First-principles data

compound, system, theory, remark, result
hydrogen interstitial in low-density a-InGaZnO4 with a density of 4.75 g cm⁻³, "168-atom supercell, sample 2", DFT (r2SCAN), a learned potential made the glass; not checked against measurements; the RPA puts such levels lower in energy, depth of the (+1/-1) level below the conduction band edge with each charge state at its most stable site and only the hydride counted at -1 -0.76 eV; energy separation E_C − E_T for the +1/-1 transition between the lowest-energy sites of the two charge states -0.34 eV
V_O in a-In-Ga-Zn-O (In:Ga:Zn = 3:1:1), site mean, hybrid DFT (HSE06), "a learned potential made the glass; not checked against measurements; the RPA puts such levels lower in energy; leaves out sites that trap nothing, so probably too deep for the whole film; some of its traps are shallow in r2SCAN, and may ionise in a larger cell", "transition level (+2/0) below E_c -0.32 eV; energy of the conduction band minimum relative to the (+2/0) transition level, after any downhill hop at each charge -0.50 eV; +2/0 thermodynamic charge-state transition level below the conduction band minimum, one site for both charges -0.24 eV"